First-principles data

We ran r2SCAN+rVV10 on RbFeCl3 (P63/mmc) and found that its net magnetic moment is 0.8 μB per atom. When a (0001)-oriented hexagonal Mn₃Sn surface (P6₃/mmc) (8.6 Å film) is calculated with PBEsol, the net magnetic moment is 1.8 μB per atom. We ran PBEsol on a (101̄0)-oriented rhombohedral Co₃Cu₃Al₂ surface (R3̄m) (5.8 Å film) and found that its net magnetic moment is 0.4 μB per atom. We ran PBE on the (001) surface of MnCu5 (P2/m) (12.7 Å film) and found that its net magnetic moment is 0.6 μB per atom. We ran PBE on a (101)-oriented tetragonal CaCo₂As₂ surface (I4/mmm) (3.7 Å film) and found that its net magnetic moment is 0.0 μB per atom. We ran RPBE on a (0001) film of FeCo2 (about 12 Å thick ({111} on the underlying cubic axes), with Pt for the outermost Co) and found that its net magnetic moment is 1.6 μB per atom. When the (110) surface of Fe2PtPd (Pmmm) (8.7 Å film) is calculated with PBE, the net magnetic moment is 1.7 μB per atom. We ran PBE on orthorhombic Ru₂CoNi (Pmmm) (remark: doubtful) and found that its net magnetic moment is 0.4 μB per atom. We ran PBEsol on the (100) surface of D022 VAl3 (I4/mmm) (7.5 Å film) and found that its net magnetic moment is 0.1 μB per atom. Measurements on CoFe2O4 (Fd-3m) find a saturation moment per atom of 0.524 μB (extrapolated to 0 K and infinite field). We ran PBE+U on cubic CoFe₂O₄ (Fd3̄m) and found that its net magnetic moment is 1.9 μB per atom. We ran PBE on Fe2CoMn (P4/mmm) and found that its net magnetic moment is 1.9 μB per atom. When a (110)-oriented orthorhombic Fe₂PtNi surface (Pmmm) (4.2 Å film) is calculated with PBEsol (remark: doubtful), the net magnetic moment is 1.8 μB per atom. We ran PW91 on Hf3VO8 (C2/m) and found that its net magnetic moment is 0.1 μB per atom. In experiments on Fe3Pt (Pm-3m), the saturation moment per atom is 2.2 μB (Cu3Au (L1_2) type, ordered, extrapolated to 0 K, magnetization). We ran PBEsol on L12 Fe₃Pt (Pm3̄m) and found that its net magnetic moment is 2.0 μB per atom. We ran LDA on tetragonal Au₄CoCuSn₂ (I4mm) and found that its net magnetic moment is 0.1 μB per atom. We ran PBE on L12 CuNi₃ and found that its net magnetic moment is 0.4 μB per atom. We ran PBE on a (101̄0)-oriented rhombohedral NiFe surface (R3̄m) (3.6 Å film) and found that its net magnetic moment is 1.8 μB per atom. When triclinic Li₂CuMo₂O₈ (P1̄) is calculated with PBE, the net magnetic moment is 0.1 μB per atom. When a (001)-oriented orthorhombic Fe₂CoPt surface (Cmcm) (4.1 Å film) is calculated with r2SCAN, the net magnetic moment is 2.2 μB per atom. When a (112̄0)-oriented hexagonal CoFe surface (P6̄m2) (6.1 Å film) is calculated with PBE (remark: doubtful), the net magnetic moment is 2.3 μB per atom. We ran r2SCAN on Mo3IrO8 (P2/m) (remark: doubtful: two programs disagree under PBEsol) and found that its net magnetic moment is 0.4 μB per atom. We ran r2SCAN on a (100)-oriented tetragonal LiFeAs surface (P4/nmm) (3.8 Å film) and found that its net magnetic moment is 0.8 μB per atom. We ran PBE on a (001)-oriented orthorhombic PtNi₂ surface (Immm) (11.6 Å film) and found that its net magnetic moment is 0.6 μB per atom. We ran PBE+U on rhombohedral Cs₂NaCoF₆ (R3̄m) and found that its net magnetic moment is 0.4 μB per atom. When tetragonal MnFeNi₂ (I4̄m2) is calculated with PBEsol, the net magnetic moment is 1.8 μB per atom. We ran AM05 on spinel LiTi₂S₄ (remark: doubtful) and found that its net magnetic moment is 0.0 μB per atom. When a 2D slab of Ta₃CrTe₄Se₄ is calculated with PBE (remark: not the ground state), the net magnetic moment is 0.2 μB per atom. We ran LDA on a (001)-oriented cubic MnSe surface (Fm3̄m) (10.2 Å film) and found that its net magnetic moment is 1.9 μB per atom. We ran PBE on a (110)-oriented D03 Fe₃Co surface (4.0 Å film) and found that its net magnetic moment is 2.5 μB per atom. When tetragonal TiCrN₂ (P4/mmm) is calculated with PBE, the net magnetic moment is 0.6 μB per atom. When a (112̄0)-oriented rhombohedral CoAl surface (R3̄m) (4.1 Å film) is calculated with LDA, the net magnetic moment is 0.4 μB per atom. We ran PBE on TaVTe5Se3 (P1) and found that its net magnetic moment is 0.1 μB per atom.